1. rhombohedral NaInO₂ (R3̄m): r2SCAN+rVV10 E_f -1.9 eV per atom
2. rhombohedral DyBiSe₃ (R3m): HSE06+D3 E_f -1.3 eV per atom
3. tetragonal Cu₆TiMoSe₈ (P4̄2m): r2SCANh E_f -0.6 eV per atom
4. trigonal Nb₂C (P3̄m1): r2SCAN+D4 E_f -0.6 eV per atom; vs experimental value: Nb2C (phase not stated): formation enthalpy -190 kJ/mol (298 K)
5. tetragonal Ba₂MgN₂ (I4/mmm): r²SCAN E_f -0.5 eV per atom
6. tetragonal Zr₃Zn₅ (P4/mmm): r2SCAN+rVV10 E_f -0.2 eV per atom
7. tetragonal Y₂CoAl₈ (P4/mmm): r²SCAN E_f -0.4 eV per atom
8. orthorhombic Y₃GaO₆ (Cmc2₁): r2SCAN+rVV10 E_f -3.5 eV per atom